Calculated properties

Ce-substituted ZnO (P63mc, Zn-site dopant fraction 2.08%, dopant density 8.8×10²⁰ cm⁻³), dopants neutral and periodically arranged, cell fixed at undoped r2SCAN, Wyckoff site symmetry m, no SOC
functional: TASK on r²SCAN geometries
remark: not checked against measurements; another form is close in energy, and other methods may prefer it; the relaxation didn't fully converge
mean energy of the second-lowest majority-spin Ce f level in the conduction band (above the valence band edge): 4.03 eV
bottom of the second-lowest majority-spin Ce f level in the conduction band (above the valence band edge): 3.68 eV
top of the second-lowest majority-spin Ce f level in the conduction band (above the valence band edge): 4.28 eV
filling of the second-lowest majority-spin Ce f level in the conduction band: 0.0 %
share on Ce of the second-lowest majority-spin Ce f level in the conduction band: 90 %